First-principles data

formula; symmetry; case; theory; remark; result
amorphous ternary oxide containing indium and zinc in a mole ratio of 1 to 5; -; "Zn atom (bonded to 3 O; to 4 O without the defect; 3.43 Å from the defect) at an O vacancy holding one H (charge -1; as H on metal; the missing O was bonded to 4 Zn; nearest metals Zn at 1.8 Å, Zn at 1.9 Å, Zn at 2.2 Å, Zn at 2.8 Å and Zn at 3.4 Å)"; LAK on r²SCAN geometries; "such values missed their lab check; a learned potential made the glass; it may ionize in a larger cell; metals trap two of the electrons, and in HSE06 such forms are almost never as stable as charge +1; the sign means little, as η is near 1"; zinc-67 quadrupolar coupling C_Q 17.0 MHz
amorphous ternary oxide containing indium and zinc in a mole ratio of 1 to 3; -; "Zn atom (with a share of the trapped electrons; neighbours O at 1.93 and 2.04 Å; nearest metal Zn at 2.48 Å; 2.03 Å from the defect) at an O vacancy holding one H (charge -1; as H on metal; the missing O was bonded to 1 In and 3 Zn; nearest metals Zn at 1.9 Å, Zn at 2.0 Å, Zn at 2.1 Å, In at 2.1 Å and Zn at 3.0 Å)"; HSE06 on r²SCAN geometries; "such values missed their lab check; a learned potential made the glass; it may ionize in a larger cell; metals trap two of the electrons, and in HSE06 such forms are almost never as stable as charge +1"; "zinc-67 quadrupolar coupling C_Q 41.6 MHz; quadrupole asymmetry parameter η 0.72"
one added water molecule (whole or as two hydroxyls) in amorphous In-Ga oxide (In:Ga = 1:2); -; at a site beside a void where it rests at charge 0 as two hydroxyls, with O bonded to In at 2.20 Å, In at 2.42 Å, In at 2.51 Å, and O bonded to Ga at 1.94 Å, Ga at 2.00 Å, Fermi level at the conduction band minimum, against water vapour; HSE06 (relaxed in HSE06); "a learned potential made the glass; not checked against measurements, and a related check on crystals missed; without dispersion; one site in one model"; formation energy of the defect in the 0 charge state -0.13 eV
monoclinic HfO2 (-111) surface after fluorination (18.3 × 10¹⁴ F atoms/cm²); -; "surface F atom (bonded to Hf; 0.5 Å below the adsorbate-free surface's top heavy atom) beside intact adsorbed EtOH, θ = 0.76 nm⁻²"; HSE06 ΔSCF on r²SCAN+rVV10 geometries; "its lab check passed, but had no case like this; the surface is metastable, as it has a lower form; a bond of the surface opens"; F 1s core ionization energy (relative to the vacuum level of the surface with no adsorbate, calibrated using one experimental peak) 691.14 eV
bare wurtzite ZnO(10-10); -; "etch step *OH + *OH → *O + H2O(g) (H2O forming from OH and a neighbouring OH; once the site has reacted with 2 HCl), 1.34 nm² cell"; HSE06-D3(BJ)//r²SCAN+rVV10; "not checked against measurements; the initial surface may have a lower form"; "activation barrier 1.99 eV; reverse barrier from the adsorbed products 0.99 eV"
gaseous GaCl(OiPr); -; name: chloro(isopropoxo)gallium; ωB97X-D3(BJ); -; zero-point energy E_ZP 2.707 eV
otherwise H-covered Si(110); -; "reaction SiCl3* + H* → SiCl2* + HCl(g) (elimination from an adsorbed fragment; the group's Cl leaves with the other site's H, and its Si atom bonds to that site) at two bonded surface atoms (Ge-SiCl3 and Ge-H), 1.25 nm² cell"; RPBE//r²SCAN+rVV10; "not checked against measurements; the saddle may be that of another motion"; "activation energy 2.23 eV; reverse barrier from the adsorbed products 0.33 eV"
hexagonal LuIr3B2; P6/mmm, No. 191; single-crystalline, (10-10) top surface, in-plane current with I ⟂ [0001], specularity parameter p = 0 at all surfaces; RPBE + a Boltzmann size-effect model; "not checked against measurements; its bulk resistivity comes from a calculation that missed its lab check; the phonons aren't converged; the lattice has imaginary phonons at 295 K in one or more functionals"; "resistivity of a 5 nm wide square wire at 295 K 180 micro-ohm cm; resistivity of a 10 nm wide square wire at 295 K 146 micro-ohm cm; resistivity of a 20 nm wide square wire at 295 K 130 micro-ohm cm"
aqueous Si–C hydrolysis by H2O in SiC or SiCO modeled as a Si(OH)3-CH2SiH3 cluster; -; no further explicit waters, etchant at 1 mol/L, direct path with no adduct; LC-ωPBE-D3(BJ)/SMD//B3LYP-D4; this method missed its lab check; "free energy of activation ΔG_act (25 °C, max. rise from reactants or any prior minimum) 205.7 kJ/mol; log₁₀(k_TST/s⁻¹) per bond (pure H₂O, 25 °C) -23.3"
V substituting for Se in a free-standing 2H-WSe2 monolayer; -; -; HSE; -; "stable charge state at midgap Fermi level 0.00 e; stable charge state, max. 1 e; most negative stable charge state -1 e"
the second transition state in the aqueous cleavage of the Si-O bond of Si(OH)2F-OSiH3 (a cluster model of SiO2) by HF; -; "3 further explicit waters, etchant at 1 mol/L, associative path; at this point: H transfer"; B3LYP-D4/C-PCM; -; "Si-O bond distance (bond to the leaving group) 1.822 Å; modulus of the imaginary frequency ω_i 519 cm⁻¹"
orthorhombic SrMgPt; Pnma, No. 62; relaxed using the r2SCAN functional, b the shortest axis and c the longest; r²SCAN; -; Sharvin conductance per unit area through the (111) plane 0.352 ×10¹⁵ S/m²
aqueous conversion of [In(H3SiO4)(OH)(H2O)4]⁺ (octahedral, singlet, ligand bound by 1 O, protonated at O ×3) to [In(H3SiO4)(OH)(H2O)3]⁺ (square pyramidal, singlet, ligand bound by 1 O, protonated at O ×3); -; "balanced by liquid water; ligand, in any protonation state: silicate"; r²SCAN-D4/SMD//B3LYP-D4 with no outer waters; not checked against measurements; standard Gibbs energy change (ΔG°, 25 °C) 22.9 kJ/mol
oxygen vacancy near the a-Al2O3/a-InGa3Zn2O8 interface; -; 3-coordinated site (all Al) in a-Al2O3, 3.0 Å away from interface 1, E_F at the top of the a-InGa3Zn2O8 valence band, μ set by molecular O2; HISS; "one site in one model; a nearby site is lower; a lower state of another sort isn't counted; a lower structure may be missing; not checked against measurements"; formation energy, charge state +2 -0.84 eV
one Ti atom on suspended single-layer 1T-PtSe2 with a closest-spaced pair of V_Se, one per face; -; -; r²SCAN+rVV10; "this method missed its lab check; may not be converged"; "transition-state energy relative to the isolated atom, for passage through the sheet -6.03 eV; energy at the through-sheet saddle point with respect to bulk titanium -1.16 eV"
GaN(0001) with a full mixed monolayer on the first-layer Ga atoms (75% NH2, 25% NH3); -; "band of the rock of NH2 bonded to Ga (mixed with the wag of NH2 bonded to Ga; the 2nd highest in wavenumber of 3 such; 4 modes per cell), 1.0 nm² per periodic cell"; rev-vdW-DF2; "not checked against measurements; the slab has an unscreened polarization field"; IR intensity per cell with the field normal to the surface 10 km/mol
H12Si108 model of a-Si:H with 10% H; -; one NH3 molecule; transition-state theory on r²SCAN on r²SCAN+rVV10 geometries; "not checked against measurements; a learned potential made the glass; may hold only below about 10^-5 Pa; for the intact gas, which may also react with the glass; uncertain by an order of magnitude or more; a real film may be far more permeable; in some cells the gas only turns or shifts at the saddle, or the barrier is only a lower bound for its path, or a lower path may be missing, or the top is approximate, as no saddle converged, or what the saddle joins is unconfirmed, or another electronic state may be lower"; base-10 logarithm of the dilute-gas permeability P in mol/(m s Pa) at 25 °C, median across 5 cells -65.4
vdW stack of 4 MoSe2 monolayers in AbA/CaC/AbA/BcB registry; -; site letters run upward through the stack, cations lowercase and anions uppercase; r²SCAN+rVV10; -; "unit-cell parameter frozen at the single-layer value 3.302 Å; electrostatic potential step Δφ across the slab (vacuum above minus below) -49.6 mV; P_2D (out of plane, positive upward) -0.439 pC/m"
surface reaction RuO3(OH)(ads) + H(ads) → RuO3(ads) + H2O(ads) on Ru(0001); -; -; harmonic transition-state theory on r²SCAN+rVV10//rev-vdW-DF2; "the same calculation in rev-vdW-DF2 missed its lab check on barriers; a lower path, on which other bonds change too, may exist"; "log10 of the site-normalized forward rate constant in s⁻¹ at unit coverages, 200 °C -4.0; log10 of the site-normalized forward rate constant in s⁻¹ at unit coverages, 300 °C -0.7; log10 of the site-normalized forward rate constant in s⁻¹ at unit coverages, 400 °C 1.6; log10 k_b (s⁻¹ per site, unit coverages) at 300 °C 0.6"
barium interstitial in methylated silica glass (SiCOH) with two methyls per three silicon atoms; -; total cell charge +2, mean over cells of the lowest-energy site; r²SCAN; the glass is a bond-switching model; "Bader charge of Ba 1.73 e; net spin magnetization 0 μB"
gas-phase electron-impact dissociative ionization e + CHClI → CHI⁺ + Cl + 2e; -; -; r²SCAN-D4//ωB97X-D3(BJ); not checked against measurements; minimum energy thermochemically required for the reaction at 0 K 12.39 eV
amorphous phosphosilicate with a 1:8 phosphorus-to-silicon atom ratio (represented by Si32P4O74); -; one HF molecule; transition-state theory on rev-vdW-DF2 on r²SCAN+rVV10 geometries; "not checked against measurements; the glass is a bond-switching model; may hold only below about 10^-1 Pa; uncertain by an order of magnitude or more; a real film may be far more permeable; in some cells a lower path may be missing"; base-10 logarithm of the dilute-gas permeability P in mol/(m s Pa) at 25 °C, median across 5 cells -15.9
clean (111) surface of copper; -; "reaction [C2H5S]* + Ru(EtCp)2 → EtCp* + [C2H5S]Ru(EtCp) (Ru(EtCp)2 = bis(ethylcyclopentadienyl)ruthenium) at a full inhibitor layer of ethanethiol (bound by EtSH → C2H5S* + ½ H2; 6.1 per nm²), in-plane cell area 1.48 nm²"; optB88-vdW//r²SCAN+rVV10; "not checked against measurements; a surface atom is drawn up, over an unknown barrier"; reaction energy including product desorption, relative to the separated reactants 3.70 eV
amorphous form of InGaZnO4; -; "O atom (neighbours Ga at 1.81 Å (which has 3 O), Zn at 1.95 Å (4 O), In at 2.05 Å (5 O); 3.09 Å from the defect) at an O vacancy (charge +1; the missing O was bonded to 1 In, 2 Ga and 1 Zn; nearest metals Ga at 1.8 Å, Zn at 2.1 Å, In at 2.3 Å, Ga at 2.3 Å and Ga at 3.4 Å)"; r²SCAN; "not checked against measurements; a learned potential made the glass; it may ionize in a larger cell; this form is never the stable one in HSE06"; "A_iso(¹⁷O) -55.6 MHz; smallest-magnitude principal value of the ¹⁷O hyperfine tensor -47.4 MHz; principal value of A(¹⁷O) with the second-largest magnitude -47.7 MHz; largest-magnitude principal component of the oxygen-17 hyperfine interaction -71.5 MHz"
step in which adsorbed IrH(PF3)4 and adsorbed H react to give adsorbed Ir(PF3)4 and adsorbed H2 on Al/Ir-terminated IrAl(110); -; -; rev-vdW-DF2; this method puts whole depositions too far uphill; ΔE of reaction with adsorbates at infinite separation 0.00 eV
SiO2(101) (α-cristobalite, 4.9 single silanols/nm²); -; band of the symmetric C-H stretch of CH3 bonded to Si (one mode per cell) at the reacting site after the step O-H* + SiMe2(NMe2)2 → O-SiMe(NMe2)2* + CH4, 1.6 nm² per periodic cell; r²SCAN+rVV10; "not checked against measurements; the product may have lower forms"; IR intensity per cell with the field normal to the surface 1.2 km/mol
amorphous In-Ga-Zn oxide (In:Ga:Zn = 2:1:3); -; 90 O atoms, defect-free, quenched sample 2; HSE06 on r²SCAN geometries; "such values missed their lab check; a learned potential made the glass"; "mean absolute ¹⁷O NQCC (C_Q) over all O nuclei 3.33 MHz; ⟨abs(C_Q)⟩ of ¹⁷O over the 27 sites with 3 metal–O bonds each 4.48 MHz; ⟨abs(C_Q)⟩ of ¹⁷O over the 63 sites with 4 metal–O bonds each 2.84 MHz"
AlCl3 adsorbed on Si(111), with one CH3 on each top Si atom; -; coverage 0.87 per nm², intact; r²SCAN+rVV10; -; "shortest Al-C bond length between adsorbate and surface 2.44 Å; largest change in aluminum-chlorine bond length on adsorption 0.028 Å"
orthorhombic TiSi2 (titanium disilicide); Fddd, No. 70; manganese on the silicon site (Mn_Si), a < b < c; r²SCAN; -; "point-defect relaxation volume from a 192-site supercell calculation 4.5 Å³; d_min(defect–Si) 2.53 Å; Bader charge of the Mn defect atom 0.19 e; Mn defect site moment along the supercell's total magnetic moment 3.40 μB"
Pd diffusion along the Σ5(310)[001] STGB in fcc Au; -; -; RPBE; the same calculation in r2SCAN missed its lab check; "Arrhenius activation energy for diffusion along [001], including any point-defect formation term 0.78 eV; Arrhenius activation energy for diffusion along [1-30], including any point-defect formation term 0.78 eV"
an N dangling bond (backed by three Ga) near the interface of Al2SiO5 on GaN(0001); -; 1.1 Å into the GaN from interface 2, the N face, (000-1), of GaN against Al2SiO5, total charge 0, reaction: among the atoms of N• + H2, a step that breaks N-H and forms N-H; HSE; "one path at one site in one model; a more direct path may be much lower; the dangling bond's spin starts on another atom; not checked against measurements"; "forward reaction barrier 0.70 eV; back-reaction barrier, E_b,rev 0.70 eV"
gas-phase dissociative ionization e⁻ + Rh(EtCp)(CO)2 → Rh(EtCp)(CO)⁺ + CO + 2 e⁻; -; -; ωB97M-V//ωB97X-D3(BJ); "not checked against measurements; far from the other functionals"; minimum energy thermochemically required for the reaction at 0 K 8.64 eV